Calculated properties

LuAlO$_3$ perovskite
functional: a search for hops corrected in HSE06 (with a learned potential, which alone relaxed some or all structures)
HSE06-calculated migration energy E$_m$ for 3D diffusion of H_i: 0.651 eV

zircon-type ScVO$_4$
functional: a search for hops corrected in HSE06 (with a learned potential, which alone relaxed some or all structures)
HSE06-calculated migration energy E$_m$ for 3D diffusion of H_i: 0.597 eV

MnO2 (Fd-3m), ion: H, by: interstitial, directions: 3
functional: a search for hops corrected in HSE06 (with a learned potential, which alone relaxed some or all structures)
HSE06-calculated migration energy E$_m$ for 3D diffusion of H_i: 1.79 eV

pseudobrookite-type Al$_2$TiO$_5$
functional: a search for hops corrected in HSE06 (with a learned potential, which alone relaxed some or all structures)
remark: here with no correction for the supercell's size
HSE06-calculated migration energy E$_m$ for 3D diffusion of H_i: 1.794 eV

SnVO$_4$ (I4$_1$md, No. 109), ion: H, by: interstitial, directions: 3
functional: HSE06 (on a learned potential's structures, which DFT didn't relax again where its forces were small, with any size correction from that potential's own relaxations, and in HSE06's lattice)
HSE06-calculated migration energy E$_m$ for 3D diffusion of H_i: 1.047 eV